Calculated properties

HSE06 run on tetragonal Pd2Ca2Sr (space group P4/mbm), gold-on-palladium substitution, on 1 of 12 sublattice sites finished: average DOS within approximately ±0.4 eV of the Fermi level = 0.374 states/eV per atom
r2SCAN run on tetragonal Ni5Pt4 (space group I4/mmm) finished: magnetization M = 0.65 μB/atom
LDA run on monoclinic FeAs4(110) surface (space group C2/m), 10.5 Å slab (remark: doubtful: it includes the strain energy of another functional's geometry) finished: specific surface energy = 1.50 J/m²
HSE06 run on trigonal Cd6S4SeTe (space group P3m1), neutral cadmium vacancy (site 4 of 6), supercell size: 36 atoms (remark: doubtful: a missing or small moment may come from starting with too little spin, or none) finished: net spin magnetic moment per cell = 0.000 μ_B, highest spin moment of any atom = 0.000 μ_B
PET-OMat-S+D3(BJ) (machine-learned potential) run on Hg3STe2 (space group Cmc21) finished: bulk elastic modulus = 44 GPa
r2SCAN run on LiTiSi2O6 (space group C2/c), (001) surface, 7.4 Å film finished: magnetization M = 0.10 μB/atom
PET-OMat-S (machine-learned potential) run on orthorhombic AuNiAg2 (space group Cmmm) finished: average volume per atom = 15.9 A^3/atom
PBEsol+DMFT run on VIr3 (space group Pm-3m) finished: largest long-lived d-shell local moment in the paramagnetic state = 0.143 μ_B, highest instantaneous on-site magnetic moment of the d electrons = 1.816 μ_B
r2SCAN run on orthorhombic Zr3N2 (space group Immm) finished: formation energy per atom = -1.61 eV atom⁻¹
HSE06+D3 run on Li2HfCl6 (space group R-3), sheet, 2 layers finished: ⟨d_NN⟩ = 2.466 angstrom, thickness d from the bottommost to the topmost atom = 8.759 angstrom, avg. interlayer spacing = 5.978 angstrom
PBEsol run on rhombohedral SnLiS2(11-20) surface (space group R-3m), 9.4 Å slab finished: specific surface energy = 0.30 J/m²
r2SCAN0 run on hexagonal Al3PAs2 (space group P63mc) finished: calculated widest gap in the density of states around E_F = 3.248 eV, calculated E_LUMO − E_HOMO = 3.248 eV
r2SCAN run on tetragonal Al4CoSc2Ge2(100) surface (space group I4/mmm), 4.0 Å slab finished: E_vac − E_F = 4.11 eV
SevenNet-0 (machine-learned potential) run on tetragonal Ca2GeSiN4 (space group I-4), bismuth-on-silicon substitution, on 1 of 4 sublattice sites finished: substitutional energy = 5.41 eV
SG4 run on tetragonal Ga10PdSr2(101) surface (space group I4/mmm), 8.6 Å slab finished: average DOS within approximately ±0.2 eV of the Fermi level = 0.431 states/eV per atom
HISS run on tetragonal Ru2ScP2(100) surface (space group I4/mmm), 6.0 Å slab finished: calculated band gap E_g = 0.00 eV